DFT results

InPGe (P6<sub>3</sub>/mmc) by PBEsol -> V/N 20.9 Å³/atom
WSeTe, 2D form by HSE06@PBE -> calculated minimum direct band gap 1.719 eV
Ta<sub>3</sub>Al<sub>5</sub> (P4/mmm) by PET-OMAD-S (machine-learned potential) -> bulk modulus K 138 GPa
Cd<sub>5</sub>SSe<sub>2</sub>Te<sub>2</sub> (R3m) by SevenNet-l3i5 (machine-learned potential) -> lowest ω<sub>opt</sub>(Γ) (< 0 if imaginary) 20.55 cm⁻¹